Within PET-OMat-S (machine-learned potential), zinc blende ZnS is found to have a ΔE relative to P63mc (form 1) of -0.23 meV/atom. beta-SiC was studied in SevenNet-0 (machine-learned potential), where its ΔE relative to P63mc (form 1) equals -1.68 meV/atom. ZnTe (zinc telluride) in P6$_3$mc, No. 186 (initial space group P63mc, form 2) was studied in SevenNet-l3i5 (machine-learned potential), where its ΔE relative to P63mc (form 1) equals 2.63 meV/atom.